We ran PET-OMAD-S (machine-learned potential) on zirconium aluminum sulfide (Zr3AlS) (Cmcm) (remark: doubtful: it relaxed to a cell whose proportions differ from the given one's by over 8%) and found that its volume is 20 Å³ per atom.

We ran optB86b-vdW on Pd3Ni3GeSi5 (P4mm) and found that its volume is 13 Å³ per atom.

We ran HSE06+D3 on C2H3AgClN (P21/m) (at 4.5 GPa) and found that its volume is 11 Å³ per atom.

We ran PET-OMAD-S (machine-learned potential) on hafnium titanium cobalt boride (HfTiCo2B6) (C2/m) (under an applied pressure of 10 GPa) and found that its volume is 8 Å³ per atom.

When yttrium gallium tin silicide (YGaSnSi) (P4/mmm) is calculated with HISS, the volume is 21 Å³ per atom.

When Pb5ZnSTe5 (P3m1) is calculated with DFT (PBEsol), the volume is 39 Å³ per atom.

When scandium copper indium oxide (Sc2CuInO5) (P3m1) (under an applied pressure of 6 GPa) is calculated with MS1, the volume is 12 Å³ per atom.

We ran WC on Pt2ZrTeSe5 (Cm) and found that its volume is 24 Å³ per atom.